Calculated properties

Q: What does r2SCAN-D4//ωB97X-D3(BJ) give for dissociative electron ionisation of an isolated SbH₃ molecule giving neutral SbH₂, H⁺ and 2 outgoing electrons (remark: not checked against measurements)?
A: The Eth (thermochemical, 0 K) is 16.33 eV.

Task: estimate the B2GP-PLYP-D3(BJ)//ωB97X-D3(BJ) result for dissociative electron attachment to gas-phase NOI giving NI⁻ (a weakly bound complex of fragments) + O (remark: not checked against measurements).
Answer: Eth (thermochemical, 0 K) 3.93 eV

Task: estimate the B2GP-PLYP-D3(BJ)//ωB97X-D3(BJ) result for the gas-phase DEA reaction e⁻ + CrF → Cr⁻ + F (remark: not checked against measurements).
Answer: Eth (thermochemical, 0 K) 4.36 eV

Task: estimate the CCSD(T)//ωB97X-D3(BJ) result for dissociative electron attachment to gas-phase BO(OH) forming OH⁻ and BO (remark: not checked against measurements).
Answer: Eth (thermochemical, 0 K) 4.28 eV

Q: What does r2SCAN-D4//ωB97X-D3(BJ) give for the gas-phase dissociative ionization e⁻ + WOCl4(OMe2) → WOCl4⁺ + Me2O + 2 e⁻ (remark: not checked against measurements)?
A: The Eth (thermochemical, 0 K) is 10.87 eV.

Q: What does ωB97M-V//ωB97X-D3(BJ) give for the dissociative attachment process e + SnOI → I⁻ + SnO in the gas phase (remark: not checked against measurements)?
A: The Eth (thermochemical, 0 K) is -2.17 eV.

Task: estimate the r2SCAN-D4//ωB97X-D3(BJ) result for the formation of the AsO⁺/Cl⁻ ion pair in electron collisions with free AsOCl molecules (remark: not checked against measurements).
Answer: Eth (thermochemical, 0 K) 8.48 eV

Task: estimate the CCSD(T)//ωB97X-D3(BJ) result for the gas-phase reaction e + CoCl₂(NH₃) → NH₃⁺ + CoCl₂ + 2e (remark: not checked against measurements).
Answer: Eth (thermochemical, 0 K) 11.27 eV

Q: What does CCSD(T)//ωB97X-D3(BJ) give for the gas-phase dissociative ionization e⁻ + AlMe(AsH3) → AlMe + AsH3⁺ + 2 e⁻ (remark: not checked against measurements)?
A: The Eth (thermochemical, 0 K) is 9.75 eV.

Task: estimate the r2SCAN-D4//ωB97X-D3(BJ) result for the gas-phase dissociative electron attachment e⁻ + TiCl3Br → TiCl3⁻ + Br (remark: not checked against measurements).
Answer: Eth (thermochemical, 0 K) 1.68 eV

Task: estimate the ωB97M-V//ωB97X-D3(BJ) result for the gas-phase dissociative electron attachment e⁻ + CoO(OH)2 → CoO(OH) + OH⁻ (remark: not checked against measurements; the double hybrid and the other functionals disagree).
Answer: Eth (thermochemical, 0 K) 0.36 eV

Q: What does ωB97M-V//ωB97X-D3(BJ) give for the electron-attachment-induced fragmentation of vapor-phase ZrCl₂Br₂ into ZrCl₂Br⁻ and neutral Br (remark: not checked against measurements; a ground state's spin is unsure; spin-contaminated)?
A: The Eth (thermochemical, 0 K) is 2.62 eV.

Q: What does PBE0-D3(BJ)//ωB97X-D3(BJ) give for the gas-phase dissociative ionization e⁻ + HfH(vinyl)3 → Hf(vinyl)3⁺ + H + 2 e⁻ (remark: not checked against measurements)?
A: The Eth (thermochemical, 0 K) is 8.88 eV.

Q: What does PBE0-D3(BJ)//ωB97X-D3(BJ) give for the formation of the SiFBr₂⁺/Br⁻ ion pair in electron collisions with free SiFBr₃ molecules (remark: not checked against measurements)?
A: The Eth (thermochemical, 0 K) is 8.59 eV.

Q: What does ωB97M-V//ωB97X-D3(BJ) give for the gas-phase ion-pair formation e⁻ + Mg(NH2)(OiPr) → Mg(NH2)⁻ + OiPr⁺ (rearranged) + e⁻ (remark: not checked against measurements)?
A: The Eth (thermochemical, 0 K) is 8.68 eV.

Task: estimate the B2GP-PLYP-D3(BJ)//ωB97X-D3(BJ) result for the gas-phase ion-pair formation e⁻ + Ir(MeCp)(CO)2 → Ir(MeCp)(CO)⁻ + CO⁺ + e⁻ (remark: not checked against measurements).
Answer: Eth (thermochemical, 0 K) 15.48 eV

Task: estimate the B2GP-PLYP-D3(BJ)//ωB97X-D3(BJ) result for the gas-phase reaction e + NiO(OH) → OH⁺ + NiO + 2e (remark: not checked against measurements; spin-contaminated).
Answer: Eth (thermochemical, 0 K) 16.71 eV

Q: What does r2SCAN-D4//ωB97X-D3(BJ) give for the gas-phase dissociative ionization e⁻ + HfCp2(NH2)2 → HfCp(NH2)2 + Cp⁺ + 2 e⁻ (remark: not checked against measurements)?
A: The Eth (thermochemical, 0 K) is 11.94 eV.

Task: estimate the B2GP-PLYP-D3(BJ)//ωB97X-D3(BJ) result for the gas-phase ion-pair formation e⁻ + CHF2OCH3 → CH3OCF2⁺ + H⁻ + e⁻ (parent molecule: difluoromethyl methyl ether) (remark: not checked against measurements).
Answer: Eth (thermochemical, 0 K) 11.00 eV

Q: What does B2GP-PLYP-D3(BJ)//ωB97X-D3(BJ) give for the gas-phase dissociative ionization e⁻ + Si(NMe2)2(OMe) → Si(NMe2)2 + OCH3⁺ (rearranged) + 2 e⁻ (remark: not checked against measurements)?
A: The Eth (thermochemical, 0 K) is 10.11 eV.

Q: What does B2GP-PLYP-D3(BJ)//ωB97X-D3(BJ) give for the gas-phase dissociative ionization e⁻ + IrMe(CO)3 → IrMe(CO)2 + CO⁺ + 2 e⁻ (remark: not checked against measurements)?
A: The Eth (thermochemical, 0 K) is 15.98 eV.

Task: estimate the PBE0-D3(BJ)//ωB97X-D3(BJ) result for the gas-phase ion-pair formation e⁻ + Nb(NtBu)Cl3 → Nb(NtBu)Cl2⁺ + Cl⁻ + e⁻ (remark: not checked against measurements).
Answer: Eth (thermochemical, 0 K) 8.58 eV

Task: estimate the B2GP-PLYP-D3(BJ)//ωB97X-D3(BJ) result for the formation of the FeI⁺/I⁻ ion pair in electron collisions with free FeI₂ molecules (remark: not checked against measurements).
Answer: Eth (thermochemical, 0 K) 8.10 eV

Q: What does PBE0-D3(BJ)//ωB97X-D3(BJ) give for the gas-phase dissociative electron attachment e⁻ + SiEtF → SiEt + F⁻ (remark: not checked against measurements)?
A: The Eth (thermochemical, 0 K) is 2.87 eV.

Q: What does PBE0-D3(BJ)//ωB97X-D3(BJ) give for the polar dissociation of an isolated IrF(CO) molecule to IrF⁻ and CO⁺ by electron impact (remark: not checked against measurements)?
A: The Eth (thermochemical, 0 K) is 15.31 eV.

Q: What does PBE0-D3(BJ)//ωB97X-D3(BJ) give for the gas-phase ion-pair formation e⁻ + NEtMe2 → CH3N(CH2)CH2CH3⁺ + H⁻ + e⁻ (parent molecule: ethyldimethylamine) (remark: not checked against measurements)?
A: The Eth (thermochemical, 0 K) is 8.63 eV.

Q: What does PBE0-D3(BJ)//ωB97X-D3(BJ) give for NbO⁺ formation from gas-phase NbOF (e⁻ + NbOF → NbO⁺ + F + 2e⁻) (remark: not checked against measurements)?
A: The Eth (thermochemical, 0 K) is 12.89 eV.

Q: What does ωB97M-V//ωB97X-D3(BJ) give for the gas-phase dissociative ionization e⁻ + GeMe2I2 → GeMe2I + I⁺ + 2 e⁻ (remark: not checked against measurements)?
A: The Eth (thermochemical, 0 K) is 13.15 eV.

Q: What does r2SCAN-D4//ωB97X-D3(BJ) give for the electron-attachment-induced fragmentation of vapor-phase MnBr(CO)₅ into Mn(CO)₅⁻ and neutral Br (remark: not checked against measurements; the double hybrid and the other functionals disagree)?
A: The Eth (thermochemical, 0 K) is -0.10 eV.

Task: estimate the B2GP-PLYP-D3(BJ)//ωB97X-D3(BJ) result for VI₂⁺ formation from gas-phase VI₃ (e⁻ + VI₃ → VI₂⁺ + I + 2e⁻) (remark: not checked against measurements; includes a large, rough spin-orbit shift; an electronic state is unsure; spin-contaminated).
Answer: Eth (thermochemical, 0 K) 10.85 eV

Q: What does ωB97M-V//ωB97X-D3(BJ) give for the gas-phase dissociative electron attachment e⁻ + ScCl2(NEtMe) → ScCl(NEtMe)⁻ (rearranged) + Cl (remark: not checked against measurements)?
A: The Eth (thermochemical, 0 K) is 4.46 eV.

Task: estimate the CCSD(T)//ωB97X-D3(BJ) result for the gas-phase dissociative ionization e⁻ + NHEt → C2H5 + NH⁺ + 2 e⁻ (parent molecule: ethylaminyl radical) (remark: not checked against measurements; a ground state's spin is unsure; spin-contaminated).
Answer: Eth (thermochemical, 0 K) 16.78 eV